Simulation summary

Q: What does r2SCAN give for Si on Hf's site next to a vacancy of O in monoclinic HfO2 [P21/c] (charge 0, at a 3-fold site of O, C1 symmetry)?
A: The interatomic distance d_Si–O from the defect Si, averaged over 2 adjacent O atoms is 1.713 angstrom and the net μ$_{spin}$ is 0 μ_B.

Task: estimate the RPBE at r²SCAN's lattice result for a complex of Si on the Ga site and N on the O site in IGZO [P2/m, no. 10] (Ga and Zn arranged in rows, defect of C1 symmetry in the +2 charge state).
Answer: interatomic distance d_Si–O from the defect Si, averaged over 2 adjacent O atoms 1.659 angstrom and d(N–O) at the defect 1.605 angstrom

Task: estimate the RPBE at r²SCAN's lattice result for a complex of a Zr vacancy and Si on the Hf site in HZO [Pc, no. 7] (orthorhombic (polar), alternately stacked (001) planes of Hf and Zr, defect charge -4, C1 point symmetry).
Answer: interatomic distance d_Si–O from the defect Si, averaged over 2 adjacent O atoms 1.616 angstrom